DFT results

TaAu (Cmme) (at 10 GPa) was studied in SCAN+rVV10, where its density of states within about 0.2 eV of the Fermi level equals 0.628 states/eV per atom and its mean Fermi velocity equals 5.276 10⁵ m/s.

La2CdSi2 (Immm) was studied in MS0, where its density of states within about 0.2 eV of the Fermi level equals 0.845 states/eV per atom.

ordered Ba0.5Sr0.5PdGa (P-3m1) was studied in SCAN+rVV10, where its density of states within about 0.2 eV of the Fermi level equals 0.610 states/eV per atom.

LaY3Sb2Se2 (Pm) (-0.5% biaxial strain in the (100) plane) was studied in DFT-HSE06, where its density of states within about 0.2 eV of the Fermi level equals 0.324 states/eV per atom, its energy relative to the unstrained cell equals 0.445 meV/atom and its mean in-plane stress, positive in tension equals -0.519 GPa.

RhCu (R-3m) (on the lattice of PtCu) was studied in DFT-r2SCAN (remark: doubtful: the cells may be in different spin or electronic states, so their differences needn't come from the stated change), where its density of states within about 0.2 eV of the Fermi level equals 1.101 states/eV per atom, its mean Fermi velocity equals 3.892 10⁵ m/s, its Drude plasma energy (mean over directions) equals 6.687 eV, its Drude plasma energy (in the basal plane) equals 7.229 eV, its Drude plasma energy (along c) equals 5.442 eV and its resistivity times mean free path, ρλ (mean over directions) equals 6.026 10⁻¹⁶ Ω m².

Within DFT-r2SCAN, AgAlAu2 (P4/mmm) is found to have a density of states within about 0.2 eV of the Fermi level of 0.249 states/eV per atom, a mean Fermi velocity of 11.31 10⁵ m/s, a Drude plasma energy (mean over directions) of 7.814 eV, a Drude plasma energy (in the basal plane) of 8.162 eV, a Drude plasma energy (along c) of 7.065 eV and a resistivity times mean free path, ρλ (mean over directions) of 10.36 10⁻¹⁶ Ω m².

Within DFT-PBEsol, PdPtAuCu2 (Cm) (at 2.5 GPa) is found to have a density of states within about 0.2 eV of the Fermi level of 0.454 states/eV per atom.

In2Pt (Fm-3m) (+4.5% shear strain between [110] and [001]) was studied in r²SCAN+SOC, where its density of states within about 0.2 eV of the Fermi level equals 0.368 states/eV per atom, its mean Fermi velocity equals 11.25 10⁵ m/s, its energy relative to the unstrained cell equals 4.943 meV/atom and its shear stress equals 1.497 GPa.

CHf3N2 (Immm) was studied in DFT (LDA), where its density of states within about 0.2 eV of the Fermi level equals 0.260 states/eV per atom.

NbO4Sr2 (I4/mmm) (+2% uniaxial strain along [110], other dimensions held) was studied in DFT-r2SCAN, where its density of states within about 0.2 eV of the Fermi level equals 0.434 states/eV per atom, its energy relative to the unstrained cell equals 3.659 meV/atom and its uniaxial stress, positive in tension equals 3.900 GPa.

Within OFR2, TiPdNiAl (F-43m) is found to have a density of states within about 0.2 eV of the Fermi level of 0.837 states/eV per atom and a mean Fermi velocity of 3.040 10⁵ m/s.

Within DFT-HSE06, cubic perovskite BaFeO3 (at 3 GPa) is found to have a density of states within about 0.2 eV of the Fermi level of 0.088 states/eV per atom, a spin polarisation near the Fermi level of 100 % and a largest spin moment on one atom of 3.696 μB.

Y2PtGa3 (Cm) was studied in OFR2, where its density of states within about 0.2 eV of the Fermi level equals 0.436 states/eV per atom.

Within SCAN+rVV10, AuCu3 (Pmmm) is found to have a density of states within about 0.2 eV of the Fermi level of 0.277 states/eV per atom and a mean Fermi velocity of 9.713 10⁵ m/s.

Within WC, Cu3V2 (I4/mmm) is found to have a density of states within about 0.2 eV of the Fermi level of 0.998 states/eV per atom.

Within DFT-r2SCAN, Mg3Y (Pm-3m) is found to have a density of states within about 0.2 eV of the Fermi level of 0.802 states/eV per atom and a mean Fermi velocity of 5.003 10⁵ m/s.

Cd5Pt (Cmmm) (on the lattice of PtAu5) was studied in DFT-HSE06, where its density of states within about 0.2 eV of the Fermi level equals 0.213 states/eV per atom.

Within DFT-r2SCAN, MgNiScZn (F-43m) is found to have a density of states within about 0.2 eV of the Fermi level of 0.594 states/eV per atom, a mean Fermi velocity of 5.386 10⁵ m/s, a Drude plasma energy (mean over directions) of 5.488 eV and a resistivity times mean free path, ρλ (mean over directions) of 9.405 10⁻¹⁶ Ω m².

CoNiSi2 (P4mm) was studied in DFT-PBEsol, where its density of states within about 0.2 eV of the Fermi level equals 0.540 states/eV per atom, its mean Fermi velocity equals 2.979 10⁵ m/s, its Drude plasma energy (mean over directions) equals 4.062 eV, its Drude plasma energy (in the basal plane) equals 3.781 eV, its Drude plasma energy (along c) equals 4.572 eV and its resistivity times mean free path, ρλ (mean over directions) equals 12.75 10⁻¹⁶ Ω m².

Within DFT-r2SCAN, AlLa (P63/mmc) (remark: doubtful) is found to have a density of states within about 0.2 eV of the Fermi level of 0.760 states/eV per atom.

Hf2WPd (P4/mmm) (+4.5% uniaxial strain along [110]) was studied in DFT-r2SCAN, where its density of states within about 0.2 eV of the Fermi level equals 0.699 states/eV per atom, its mean Fermi velocity equals 4.243 10⁵ m/s, its energy relative to the unstrained cell equals 20.08 meV/atom and its uniaxial stress, positive in tension equals 7.787 GPa.

Within DFT-PBEsol, Cu2In (C2/c) (+1.2% biaxial strain in the (010) plane) is found to have a density of states within about 0.2 eV of the Fermi level of 0.281 states/eV per atom, an energy relative to the unstrained cell of 2.142 meV/atom and a mean in-plane stress, positive in tension of 1.733 GPa.

ZrTiCu4In2 (P4/mmm) was studied in OFR2, where its density of states within about 0.2 eV of the Fermi level equals 0.409 states/eV per atom.

Heusler Au2HfIn was studied in DFT-r2SCAN, where its density of states within about 0.2 eV of the Fermi level equals 0.298 states/eV per atom, its Drude plasma energy (mean over directions) equals 5.718 eV and its resistivity times mean free path, ρλ (mean over directions) equals 14.24 10⁻¹⁶ Ω m².

Al2CNSc6 (Fm-3m) (+2.4% uniaxial strain along [111]) was studied in rev-vdW-DF2, where its density of states within about 0.2 eV of the Fermi level equals 0.347 states/eV per atom.

Within r²SCAN+SOC, 211 MAX phase AlCTa2 is found to have a density of states within about 0.2 eV of the Fermi level of 0.331 states/eV per atom.

rock salt gallium monotelluride (+0.75% biaxial strain in the (001) plane) was studied in DFT-HSE06, where its density of states within about 0.2 eV of the Fermi level equals 0.395 states/eV per atom, its mean Fermi velocity equals 11.26 10⁵ m/s, its energy relative to the unstrained cell equals -0.472 meV/atom and its mean in-plane stress, positive in tension equals -0.088 GPa.

Within DFT-PBEsol, ScInZr2O4 (Cmmm) is found to have a density of states within about 0.2 eV of the Fermi level of 0.415 states/eV per atom.

Within DFT (LDA), Ag3PdZn4 (P4/mmm) is found to have a density of states within about 0.2 eV of the Fermi level of 0.278 states/eV per atom.

Within rev-vdW-DF2, Hf2S (P63/mmc) (-1.5% biaxial strain in the (0001) plane) (remark: doubtful) is found to have a density of states within about 0.2 eV of the Fermi level of 0.503 states/eV per atom.

Within DFT-r2SCAN, Cu3Ge (I4/mmm) is found to have a density of states within about 0.2 eV of the Fermi level of 0.245 states/eV per atom, a mean Fermi velocity of 8.948 10⁵ m/s, a Drude plasma energy (mean over directions) of 7.263 eV, a Drude plasma energy (in the basal plane) of 7.610 eV, a Drude plasma energy (along c) of 6.514 eV and a resistivity times mean free path, ρλ (mean over directions) of 9.280 10⁻¹⁶ Ω m².

Within DFT (LDA), ZrNbGeS6 (P3m1) is found to have a density of states within about 0.2 eV of the Fermi level of 0.284 states/eV per atom.